DFT results

Crystal	System	Functional	Remark	Result
Ru(0001) with a quarter monolayer of atomic oxygen adsorbed at hcp hollows in a (2×2) arrangement	C atom (bonded to N and 2 C; 2.1 Å above the adsorbate-free surface's top heavy atom) of intact adsorbed benzotriazole, surface coverage 0.99 nm⁻²	PBEsol ΔSCF on r2SCAN+rVV10 geometries	its lab check passed, but had no case like this	carbon 1s electron binding energy below the Fermi level after calibration against a single experimental peak 285.43 eV
amorphous Si3N4 with areal densities of 4.3 × 10¹⁴ NH2/cm² and 4.3 × 10¹⁴ NH/cm²	C atom (in CH3O3S; bonded to 3 H and S) of reacted MeSO3H (split into CH3O3S (on Si) and H (on N)), surface coverage 0.86 nm⁻²	HSE06 ΔSCF on r2SCAN+rVV10 geometries	its lab check passed, but had no case like this; one small patch, and a learned potential made the glass; the surface is metastable, as it has a lower form; other products may be lower	BE(C 1s) relative to E_vac of the surface prior to adsorption (single-line experimental calibration) 290.79 eV
dehydrated amorphous SiO2 with strained, exposed Si sites and 1.4 free OH/nm²	C atom (in CH3AlCl; bonded to 3 H and Al) of reacted AlMe2Cl (split into CH3AlCl (on O) and CH3 (on Si)), surface coverage 0.69 nm⁻²	HSE06 ΔSCF on r2SCAN+rVV10 geometries	its lab check passed, but had no case like this; one small patch, and a learned potential made the glass; the surface is metastable, as it has a lower form; other products may be lower	BE(C 1s) relative to E_vac of the surface prior to adsorption (single-line experimental calibration) 290.09 eV
amorphous Al2O3 with 7.2 OH groups/nm²	C atom (in a molecule with no bond to the surface; bonded to H, N and C; one of 2 alike) of intact adsorbed pyrrole, surface coverage 0.90 nm⁻²	HSE06 ΔSCF on r2SCAN+rVV10 geometries	one small patch, and a learned potential made the glass; the surface is metastable, as it has a lower form; a bond of the surface opens	BE(C 1s) relative to E_vac of the surface prior to adsorption (single-line experimental calibration) 289.79 eV
hydroxylated monoclinic HfO2(-111) surface (2.3 terminal OH/nm², 2.3 bridging OH/nm²)	C atom (in C13H17HfO; bonded to H, 2 C and Hf; one of 8 alike) of the adsorbed product of the step O-H* + Hf(MeCp)2Me(OMe) → O-Hf(MeCp)2(OMe)* + CH4, surface coverage 0.76 nm⁻²	PBEsol ΔSCF on r2SCAN+rVV10 geometries	its lab check passed, but had no case like this; the product may have lower forms	BE(C 1s) relative to E_vac of the surface prior to adsorption (single-line experimental calibration) 289.75 eV
bare Mo(110)	C atom (bonded to 3 H and N; one of 6 alike) of intact adsorbed HfCp(NMe2)3, coverage 0.89 per nm²	r2SCAN ΔSCF on r2SCAN+rVV10 geometries	its lab check passed, but had no case like this	carbon 1s electron binding energy below the Fermi level after calibration against a single experimental peak 285.69 eV
pristine TiN (100) facet	C atom (bonded to H and 2 C, and to Ti of the surface; C-C 1.36 to 1.48 Å, C-surface Ti 2.74 Å; one of 2 alike) of intact adsorbed pyridine, surface coverage 0.86 nm⁻²	RPBE ΔSCF on r2SCAN+rVV10 geometries	its lab check passed, but had no case like this	carbon 1s electron binding energy below the Fermi level after calibration against a single experimental peak 284.38 eV
bare Rh(111)	C atom (bonded to 3 H and O) of intact adsorbed MeOH, coverage 1.01 per nm²	RPBE ΔSCF on r2SCAN+rVV10 geometries	-	carbon 1s electron binding energy below the Fermi level after calibration against a single experimental peak 286.09 eV
clean (111) surface of iridium	C atom (in CO; bonded to O, and to 3 Ir of the surface) of the adsorbed product of the step CoCp(CO)2 → Co(C5H5)(CO)* + CO*, surface coverage 0.98 nm⁻²	r2SCAN ΔSCF on r2SCAN+rVV10 geometries	its lab check passed, but had no case like this; the product may have lower forms	carbon 1s electron binding energy below the Fermi level after calibration against a single experimental peak 285.48 eV
clean CoSi2(111) surface with Si–Co–Si trilayer termination	C atom (in CH3Cl2Si; bonded to 3 H and Si) of reacted SiMeCl3 (split into CH3Cl2Si (on Co and Si) and Cl (on Co and Si)), surface coverage 0.91 nm⁻²	r2SCAN ΔSCF on r2SCAN+rVV10 geometries	its lab check passed, but had no case like this; other products may be lower	carbon 1s electron binding energy below the Fermi level after calibration against a single experimental peak 283.80 eV
pristine RuAl (110) facet	C atom (bonded to 3 H and C) of intact adsorbed BuSH, surface coverage 1.00 nm⁻²	RPBE ΔSCF on r2SCAN+rVV10 geometries	its lab check passed, but had no case like this; at best metastable, as a reacted form is lower	carbon 1s electron binding energy below the Fermi level after calibration against a single experimental peak 284.53 eV
p(2×2) asymmetric-dimer reconstruction of clean Si(100)	C atom (in C9H24HfN3; bonded to 3 H and N; one of 3 alike) of the adsorbed product of the step Hf(NEtMe)4 → Hf(NEtMe)3* + NEtMe*, surface coverage 0.85 nm⁻²	HSE06 ΔSCF on r2SCAN+rVV10 geometries	its lab check passed, but had no case like this; the product may have lower forms	BE(C 1s) relative to E_vac of the surface prior to adsorption (single-line experimental calibration) 290.98 eV
pristine am-InGaZnO4 surface	C atom (bonded to 3 H and C; 0.7 Å above the adsorbate-free surface's top heavy atom) of intact adsorbed AlEt3, surface coverage 0.86 nm⁻²	PBEsol ΔSCF on r2SCAN+rVV10 geometries	its lab check passed, but had no case like this; one small patch, and a learned potential made the glass; at best metastable, as a reacted form is lower	BE(C 1s) relative to E_vac of the surface prior to adsorption (single-line experimental calibration) 290.87 eV
clean (100) surface of copper	C atom (bonded to H and 2 C, and to Cu of the surface; one of 3 alike) of intact adsorbed pyridine, surface coverage 0.99 nm⁻²	RPBE ΔSCF on r2SCAN+rVV10 geometries	its lab check passed, but had no case like this	carbon 1s electron binding energy below the Fermi level after calibration against a single experimental peak 284.29 eV
clean C54-TiSi2(001)	C atom (in C4F5; bonded to 2 F and 2 C; one of 2 alike) of reacted octafluorocyclobutane (split into F (on Ti), C4F5 (on Ti) and 2 × F (on Si and Ti)), surface coverage 0.64 nm⁻²	RPBE ΔSCF on r2SCAN+rVV10 geometries	its lab check passed, but had no case like this; the thin slab distorts; the surface is metastable, as it has a lower form; other products may be lower	carbon 1s electron binding energy below the Fermi level after calibration against a single experimental peak 288.84 eV